Calculated properties

1. LiAlPb2O6 [R3]: DFT (PBEsol) (remark: doubtful) total (electronic + ionic) dielectric constant 16.2
2. SrSc2O4 [Fd-3m]: DFT (PBEsol) formation energy per atom -3.39 eV/atom